Sr2TaN3 [C2/c], (001) surface, 12.5 Å film
functional: r2SCAN meta-GGA
surface energy: 0.98 J/m2

monoclinic Ca$_4$O$_3$F$_2$ (001) [C2/m], 14.3 Å thick
functional: r2SCAN meta-GGA
surface energy: 0.43 J/m2

hexagonal ZrY$_2$Mg$_6$ (11$\bar{2}$0) [P6/mmm], 8.9 Å thick
functional: HSE06 hybrid DFT
remark: doubtful: it includes the strain energy of another functional's geometry
surface energy: 0.98 J/m2

tetragonal In$_2$AuBaSi (100) [I4mm], 9.2 Å thick
functional: HSE06 hybrid DFT
remark: doubtful: it includes the strain energy of another functional's geometry
surface energy: 0.68 J/m2

trigonal Y$_2$CN$_2$O$_2$ (11$\bar{2}$0) [P$\bar{3}$m1], 5.5 Å thick
functional: r2SCAN meta-GGA
surface energy: 1.14 J/m2

Ni2AgSi [P4/mmm], (110) surface, 9.7 Å film
functional: rev-vdW-DF2
remark: doubtful: it includes the strain energy of another functional's geometry
surface energy: 1.49 J/m2

orthorhombic Rh$_3$Ir (110) [Pmmm], 10.9 Å thick
functional: HSE06 hybrid DFT
remark: doubtful: it includes the strain energy of another functional's geometry
surface energy: 2.42 J/m2

Pu2Pd2In [P4/mbm], (101) surface, 5.2 Å film
functional: DFT-LDA
remark: not the ground state; doubtful: it includes the strain energy of another functional's geometry
surface energy: 1.38 J/m2

MgYAl [P63/mmc], (10-10) surface, 17.4 Å film
functional: r2SCAN meta-GGA
surface energy: 1.49 J/m2

Mn5Si [P-62m], (10-10) surface, 11.0 Å film
functional: DFT (PBEsol)
remark: doubtful
surface energy: 3.07 J/m2

NaCNS [Pnma], (110) surface, 9.6 Å film
functional: HSE12s
remark: doubtful: it includes the strain energy of another functional's geometry
surface energy: 0.21 J/m2

tetragonal In$_4$IrSc$_5$ (110) [P4/mmm], 6.7 Å thick
functional: r2SCAN meta-GGA
remark: doubtful
surface energy: 1.19 J/m2

monoclinic RhIrW (010) [P2$_1$/m], 8.7 Å thick
functional: HISS
remark: doubtful: it includes the strain energy of another functional's geometry
surface energy: 3.03 J/m2

rhombohedral NiSrSi$_2$ (11$\bar{2}$0) [R3m], 5.8 Å thick
functional: r²SCAN+rVV10
surface energy: 1.09 J/m2

tetragonal Al$_4$GaN$_5$ (110) [I4/m], 9.1 Å thick
functional: r2SCAN meta-GGA
surface energy: 2.14 J/m2

ThCr2Si2-type Co$_2$NdP$_2$ (101), 3.5 Å thick
functional: DFT (PBEsol)
surface energy: 1.67 J/m2